Calculations on a Ta atom (bonded to 1 C at 1.82 Å and 5 N at 2.14 to 2.67 Å; bonded to the added C; 0.3 Å outside the electrode's outer plane) at C on O's site (2.1 Å into the amorphous Al2O3 from the electrode's outer plane) in a stack of amorphous Al2O3 between TaN(001) electrodes with 4.8 more O per nm² with LAK ΔSCF on r2SCAN geometries (remark: atoms' shifts narrowly missed their lab check; one small model of the interface; the stack has a lower, rebuilt form) yield a ΔBE (Ta 4f, Fermi-referenced solid minus vacuum-referenced TaF5 gas) of -12.36 eV and a Ta 4f core-level shift relative to the mean binding energy inside the defect-free electrode of -0.72 eV.